Calculated properties

We ran PBE+D3(BJ) on Te substituting for I (next to 2 Cd) in CdHgI4 (P-4m2) (1 in 16) and found that its substitutional energy is 1.93 eV. We ran DFT-PBE on O substituting for F in KAuF4 (I4/mcm) (1 in 16) and found that its substitutional energy is 2.80 eV. When As substituting for O (next to 2 Ga) in InGaO3 (Cm) (1 in 18) is calculated with PBE+D3(BJ) (remark: doubtful: it includes the strain energy of another functional's geometry), the substitutional energy is 4.74 eV. We ran DFT-r2SCAN on a substitutional gallium impurity at the silicon site (next to 4 Co, 2 Ni and 2 Si) in CoNiSi2 (Pmc21) (1 in 16) and found that its substitutional energy is 0.70 eV. We ran DFT-PBEsol on a substitutional bismuth impurity at the tungsten site in WMoS2Te2 (P3m1) (1 in 4) (remark: doubtful: it includes the strain energy of another functional's geometry) and found that its substitutional energy is 3.96 eV. When a substitutional phosphorus impurity at the silicon site in TaSiC2 (R3m) (1 in 7) is calculated with DFT-PBE, the substitutional energy is 1.01 eV. When Cl substituting for S (site 4 of 5) in W2Mo2S5Se3 (P3m1) (1 in 15) is calculated with r²SCAN+rVV10 (remark: doubtful: it includes the strain energy of another functional's geometry), the substitutional energy is 1.53 eV. When a substitutional hafnium impurity at the titanium site in Ti3AlC (Pm-3m) (1 in 24) is calculated with DFT-PBEsol, the substitutional energy is 0.36 eV.